Calculated properties

We ran r2SCAN on silicon (space group Fd-3m) with a substitutional beryllium concentration of 1.5×10²¹ atoms/cm³ (3.12 at.%) (neutral dopants on a regular lattice, r2SCAN cell of the dopant-free crystal, SOC off) (remark: the same calculation in HSE06 missed its lab check) and found that its optical effective mass m*_opt (undoped host, rigid bands, same hole concentration) is 0.433 mₑ and its unscreened plasmon energy of the undoped host at matched hole density in the rigid-band approximation (RBA) is 3.14 eV.

When the loss of F⁻ from ZrF4(C2H4) on gas-phase electron attachment to leave neutral ZrF3(C2H4) is calculated with CCSD(T)//ωB97X-D3(BJ) (remark: not checked against measurements), the 0 K thermochemical limit for the reaction is 2.79 eV.

We ran r2SCAN on Hf replacing Ti in titanium silicon carbide (P63/mmc) (most stable of the symmetry-inequivalent sites) and found that its Hf Bader charge is 1.74 e, its local magnetic moment on Hf is 0 μ_B, its relaxation volume ΔV_rel is 5.2 Å³, its closest Hf-C contact is 2.19 Å and its closest Hf-Si contact is 2.74 Å.

When Zr replacing Ti in Ti2AlC (P63/mmc) is calculated with PBEsol on r2SCAN geometries (remark: not checked against measurements), the defect formation energy of dissolved Zr, chemical potentials fixed by bulk Zr and bulk Ti is 0.44 eV.

When SiHCl2 on Ru/Si-terminated RuSi(110) (CsCl type) with 12.3 O/nm² precoverage (supercell area of 0.97 nm²) is calculated with rev-vdW-DF2 (remark: the surface itself rearranges; the layer rearranges into a lower form than its reference; the search may have missed a lower arrangement of the layer; may include a further rebuilding of the surface), the shortest adsorbate-to-substrate Si–Ru bond distance is 2.44 Å, the adsorbate Cl–Si bond length is 2.11 Å and the adsorbate Si–H bond length is 1.49 Å.

We ran optB88-vdW//rev-vdW-DF2 on the reaction HCOOH* → HCO* + OH* on Ir(111) precovered with 3.1 acac per nm² (1.61 nm² cell, acac: acetylacetonate) (remark: the same calculation in rev-vdW-DF2 missed its lab check on clean surfaces' barriers; the layer rearranges into a lower form than its reference; the layer has a lower arrangement that the search missed; counts from the reactant's rearranged layer; the top may be too high, as its layer is in a higher form than the reactant's; the search may have missed a lower arrangement of the layer) and found that its reaction barrier measured from the adsorbed reactant is 0.98 eV.

We ran HSE06//r2SCAN+rVV10 on the removal of one surface atom as GaF3(g) on HF-modified GaN(0001) (7.6 HF adsorbed per nm², top Ga initially 75% NH2-capped and 25% NH3-capped) (1.05 nm² supercell) (remark: not checked against measurements; an upper bound; the polar slab has an unscreened field) and found that its minimum removal energy over the sites sampled, any ligands coming from the surface is 6.74 eV.

We ran HSE06 on Ca on Al's site next to Ge on Al's site in wurtzite AlN (P63mc) (charge +1, spin 1/2, about C1 symmetry, nucleus: N with 3 Al at 1.90 to 1.94 Å and 1 Ca at 2.21 Å, with the most spin) and found that its p contribution to the site's PAW-sphere spin magnetisation is 0.499 electrons.

We ran r2SCAN on a Zn atom (bonded to 4 O; 2.95 Å from the defect) at an O vacancy holding one H (charge -1; as H on metal; the missing O was bonded to 3 In; nearest metals In at 1.9 Å, In at 2.0 Å, In at 2.7 Å, Zn at 3.0 Å and Zn at 3.1 Å) in a-In-Zn-O (cation ratio In:Zn = 2:1) (remark: not checked against measurements; a learned potential made the glass; it may ionize in a larger cell; metals trap two of the electrons, and in HSE06 such forms are almost never as stable as charge +1; without the cell's charged background, about 0.2 eV higher per unit of positive charge; with the core hole its sign may differ) and found that its Zn 1s binding energy shift without final-state effects, relative to the Zn average in the defect-free film is 0.43 eV and its Zn 1s binding energy shift without final-state effects, relative to the same atom in the absence of the defect is 0.08 eV.

We ran transition-state theory with Eckart tunneling on ωB97M-V//ωB97X-D3(BJ) on the oxidative addition reaction RhH(PF3)3 + NH3 → RhH2(NH2)(PF3)3 in the gas phase (remark: this method missed its lab check on rates; in ωB97M-V at 300 °C it's limited by the product's own Gibbs energy, so only an upper bound; a species has a lower, rearranged form; needs a change of spin, so may be far slower; may be far slower at low pressure; a path in another spin may be far faster; a species is a high-lying triplet, not what would really form) and found that its log10 of the per-collision reaction probability for the singlet pathway at 100 °C in the high-pressure limit is -39.0, its log10 of the per-collision reaction probability for the singlet pathway at 200 °C in the high-pressure limit is -31.1, its log10 of the per-collision reaction probability for the singlet pathway at 300 °C in the high-pressure limit is -26.0 and its log10 of the per-collision reaction probability for the singlet pathway at 400 °C in the high-pressure limit is -22.4.

We ran binary-encounter-Bethe (BEB) theory on G0W0 levels//ωB97X-D3(BJ) on gaseous CaI (name: calcium monoiodide) (remark: this method missed its lab check) and found that its maximum total ionisation cross section by electron impact is 11.4 Å².

When an O atom (bonded to 2 Ga and 2 Zn; 3.49 Å from the defect) at an O vacancy with one H 3.1 Å away (charge -1; as H on metal; the missing O was bonded to 3 Ga; the metals nearest to the vacant site are Ga at 1.6 Å, Ga at 2.3 Å, Ga at 2.6 Å, Ga at 3.0 Å and Zn at 3.2 Å) in In-Ga-Zn oxide (amorphous, 1:4:1 metal atomic ratio) is calculated with LAK on r2SCAN geometries (remark: such values missed their lab check; a learned potential made the glass; it may ionize in a larger cell; metals trap two of the electrons, and in HSE06 such forms are almost never as stable as charge +1; includes a lasting rearrangement of the glass), the C_Q (e²qQ/h) of ¹⁷O is 2.49 MHz.

We ran PBE0-D3(BJ)/SMD//B3LYP-D4 with 12 explicit outer waters on H⁺ release from aqueous [Ba(HO2)(H2O)8]⁺ yielding dissolved [Ba(HO2)(OH)(H2O)5] plus 2 H2O (ligand, in any protonation state: peroxide) (remark: the same calculation in ωB97M-V/SMD missed its lab check; the method's mean absolute error on like measurements is 2.2 log units; a species may have a lower form) and found that its pK_a at 25 °C is 12.4.

When the reaction Si-O + HCl → Si-Cl + H-O of one molecule with one Si-O bond in amorphous Si40O40N18C10H14 cell representing SiOCN with 11 at.% H (Si–O scission at a site chosen as representative, 1.66 Å bond, target Si bound to 2 O, 1 N and 1 C, leaving-group O shared by 2 Si with a bridging angle of 120°) is calculated with r2SCAN+rVV10 (remark: the glass is a bond-switching model), the calculated Eg (Γ point, unreacted cell without the molecule) is 4.34 eV, the calculated Γ-point electronic gap of the cell in the initial state (molecule in place, not yet reacted) is 4.33 eV and the calculated Eg (supercell, Γ, product state) is 4.43 eV.

When an N atom (bonded to 3 C and Al) of intact adsorbed AlH3(NEtMe2) on bare Cu(111) (coverage 1.14 per nm²) is calculated with r2SCAN ΔSCF on r2SCAN+rVV10 geometries (remark: its lab check passed, but had no case like this; at best metastable, as a reacted form is lower; the hole is probably overscreened in this small cell), the N 1s core-level binding energy (CLBE, Fermi-level reference, aligned to one measured peak) is 401.23 eV.

We ran r2SCAN+rVV10 on ZrO2 in the tetragonal P42/nmc structure with Sr replacing 6.25% of the cations, charge-balanced by vacancies on 3.12% of the O sites (polar-phase (111) in-plane lattice, ε∥ = +2%, this phase in its lowest-energy epitaxial orientation, single quasirandom Zr30Sr2O62 supercell) and found that its σ∥ (mean in-plane stress, tensile positive) is 3.8 GPa.

When interstitial In diffusion in zirconium carbide (Fm-3m) is calculated with r2SCAN, the Bader atomic charge of indium in the transition-state configuration is 0.62 e, the In magnetic moment at the saddle point is 0 μ_B, the saddle-point relaxation volume is 29.3 Å³, the minimum In-C distance at the transition state is 2.00 Å and the minimum In-Zr distance at the transition state is 2.36 Å.

We ran HSE06 on O_i near the a-HfO2/a-Al2O3 interface (in amorphous Al2O3, 4.9 Å away from interface 1, relaxed coordination 2 × Al + 1 × O in charge state 0 and 3 × Al in charge state -2) (remark: one site in one model) and found that its total spin moment in charge state 0 is 0.00 μ_B, its length of the shortest bond formed by the O atom, with O, in the 0 charge state is 1.454 Å and its atomic charge of O in the intrinsic atomic orbital basis, charge state 0 is -0.47 e.

When the etch step (*Ge)2GeF2 + HCl(g) → (*Ge)GeClF2 + *GeH (HCl breaking the Ge-Ge back bond; once the site has reacted with 1 F2) on Ge(100)-2×1 with the dangling bond of every dimer atom saturated by one F (cell area 1.28 nm²) is calculated with transition-state theory on r2SCAN+rVV10 (remark: this method missed its lab check on barriers), the log10(r/s⁻¹) for barrier crossing per vacant site from the gas at 1 Torr and 25 °C is -17.6, the log10(r/s⁻¹) for barrier crossing per vacant site from the gas at 1 Torr and 250 °C is -9.0, the log10(r/s⁻¹) for barrier crossing per vacant site from the gas at 1 Torr and 600 °C is -4.2, the log10 k (k in s⁻¹, reaction from the adsorbed state, 25 °C) is -12.7, the log10 k (k in s⁻¹, reaction from the adsorbed state, 250 °C) is -1.9 and the log10 k (k in s⁻¹, reaction from the adsorbed state, 600 °C) is 3.9.

When an O atom (bonded to 2 In and 2 Zn; 2.80 Å from the defect) at interstitial H (charge -1; as H on metal; nearest metals In at 1.9 Å, In at 1.9 Å, In at 3.2 Å, In at 3.2 Å and In at 3.5 Å) in amorphous In-Zn oxide (In:Zn = 5:1) is calculated with r2SCAN (remark: such values missed their lab check; a learned potential made the glass; usually not the lowest form at this charge; includes a lasting rearrangement of the glass), the C_Q (e²qQ/h) of ¹⁷O is -1.97 MHz and the quadrupolar asymmetry parameter ηQ is 0.77.

We ran optB88-vdW//rev-vdW-DF2 on the splitting of surface-bound SiFN(CH3)2 into surface-bound SiN(CH3)2 and one fluorine adatom on the molybdenum/silicon-terminated (110) face of tetragonal MoSi2 (remark: not checked against measurements) and found that its ΔrE for separately adsorbed species is 0.52 eV.

When Ta(CH3)3Cl2 adsorbed on Al-terminated Al3Ta(110) with 17.2 × 10¹⁴ atoms/cm² of predeposited Al (supercell area of 1.4 nm²) is calculated with r2SCAN+rVV10//rev-vdW-DF2 (remark: the same calculation in rev-vdW-DF2 missed its lab check on clean surfaces; it binds differently on the clean surface), the change in adsorption energy relative to the clean surface (positive = weaker binding) is 0.09 eV.

We ran HSE06 on r2SCAN geometries on Sn at an Si lattice site, negative Frank partial (vacancy type), in silicon (Fd-3m) (Burgers vector 1/3⟨111⟩, line along ⟨110⟩, fault plane (111), core structure: 5/7 ring, with every atom fourfold, one defect per 15.4 Å of line) (remark: not checked against measurements) and found that its stable q (core site, EF − EV = Eg/2) is 0.00 e and its lowest-formation-energy charge state in the bulk crystal, EF at midgap is 0.00 e.

We ran PBEsol ΔSCF on HSE06 geometries on an added P atom (bonded to 1 O at 1.66 Å, 1 Si at 2.29 Å and 1 Ge at 2.34 Å; 0.5 Å into the Si0.5Ge0.5 from the Si0.5Ge0.5/SiO2 interface at the channel's upper face) at a Si dangling bond (backed by one Ge, one O and one Si) with P in place of the Si (charge 0; 0.5 Å into the Si0.5Ge0.5 from the Si0.5Ge0.5/SiO2 interface at the channel's upper face) in a stack of HfO2/SiO2/Si0.5Ge0.5(001) (channel strained to Si) (remark: atoms' shifts narrowly missed their lab check; one small model of the interface; the alloy is an ordered stand-in) and found that its phosphorus 2p3/2 core-electron binding energy (ref. Si0.5Ge0.5 VBM, single-line experimental calibration) is 130.30 eV.

When Al on Si's site next to Al on Si's site in Si2N2O (Cmc21) (in its lowest form at each charge) is calculated with HSEsol (remark: the supercell may bias an open shell's anisotropy; not checked against measurements), the minimum eigenvalue of the elastic dipole tensor P(q = -1), electron chemical potential at the VBM (positive for a defect that expands the host) is 8.0 eV, the median eigenvalue of Pij for q = -1 and EF = Ev (positive = lattice expansion) is 14.7 eV and the largest principal value of the elastic dipole tensor in charge state -1 with the Fermi level at the VBM (positive for lattice expansion) is 17.8 eV.

We ran r2SCAN on an O atom (bonded to 2 In and 2 Ga; to 2 In and 1 Ga without the defect; 3.94 Å from the defect) at an O vacancy holding one H (charge -1; as H on metal; the missing O was bonded to 2 In and 1 Ga; nearest metals Ga at 1.8 Å, In at 2.0 Å, In at 2.4 Å, In at 3.4 Å and In at 3.5 Å) in amorphous In-Ga oxide (In:Ga = 2:1) (remark: not checked against measurements; a learned potential made the glass; it may ionize in a larger cell; metals trap two of the electrons, and in HSE06 such forms are almost never as stable as charge +1; includes a lasting rearrangement of the glass; without the cell's charged background, about 0.2 eV higher per unit of positive charge; with the core hole its sign may differ) and found that its O 1s binding energy shift without final-state effects, relative to the O average in the defect-free film is 0.29 eV and its O 1s binding energy shift without final-state effects, relative to the same atom in the absence of the defect is 0.24 eV.

When the removal of one surface atom as Ni(g) on otherwise bare NiSi(010) slab (Pnma, with b the smallest lattice parameter) carrying 14.2 N adatoms per nm² (1.13 nm² supercell) is calculated with r2SCAN+rVV10 (remark: not checked against measurements; a rebuilt layer, which a real surface needn't reach; an upper bound; the starting surface has a lower form), the minimum removal energy over the sites sampled, any ligands coming from the surface is 4.86 eV.

When the aqueous [VF(OH)3(H2O)2]⁻ ion (S = 1 state in an octahedral environment) is calculated with B3LYP-D4/C-PCM with 12 explicit outer waters, the average V–F bond length is 1.971 Å, the d_avg(V–OH) is 1.968 Å, the average V–OH₂ bond length is 2.159 Å, the number of solute–H···OH₂ hydrogen bonds to the outer waters is 5 and the number of H-bonds accepted from outer-shell waters is 6.

We ran RPBE//r2SCAN+rVV10 on the etch step (*O)2SiF2 + HCl(g) + H2O(g) → (*O)SiClF2 + *OH + H2O(g) (HCl breaking the Si-O back bond, with H2O as the proton's relay; once the site has reacted with 1 HF) on hydroxylated (101) surface of α-cristobalite SiO2 with 4.9 single silanol groups nm⁻² (1.63 nm² supercell) (remark: r2SCAN+rVV10 missed its lab check on barriers; a higher saddle may lie on the way; the saddle covers only a later part of the step; the saddle covers only part of the step) and found that its intrinsic barrier from the adsorbed state is 1.24 eV.

When the gas-phase protolysis SiCl3CH3 + HCl → SiCl4 + CH4 is calculated with transition-state theory with Eckart tunneling on r2SCAN-D4//ωB97X-D3(BJ) (remark: the same calculation in ωB97M-V missed its lab check on rates), the log₁₀ of the second-order rate constant (cm³ molecule⁻¹ s⁻¹) in the infinite-pressure limit at 100 °C is -41.1, the log₁₀ of the second-order rate constant (cm³ molecule⁻¹ s⁻¹) in the infinite-pressure limit at 200 °C is -35.2, the log₁₀ of the second-order rate constant (cm³ molecule⁻¹ s⁻¹) in the infinite-pressure limit at 300 °C is -31.4 and the log₁₀ of the second-order rate constant (cm³ molecule⁻¹ s⁻¹) in the infinite-pressure limit at 400 °C is -28.7.

When Ir replacing Ti in PZT 50/50 (R3m) is calculated with r2SCAN, the Q_Bader(Ir), q = +5 is 2.45 e, the Q_Bader(Ir), q = +3 is 2.40 e, the Q_Bader(Ir), q = +2 is 2.31 e, the Q_Bader(Ir), q = +1 is 2.10 e, the Q_Bader(Ir), q = 0 is 1.84 e and the Q_Bader(Ir), q = -1 is 1.52 e.

We ran binary-encounter-Bethe (BEB) theory on G0W0 levels//ωB97X-D3(BJ) on gaseous BF3(thf) (name: trifluoro(tetrahydrofuran)boron) (remark: not checked against measurements) and found that its electron energy at which the ionization cross section peaks is 94 eV.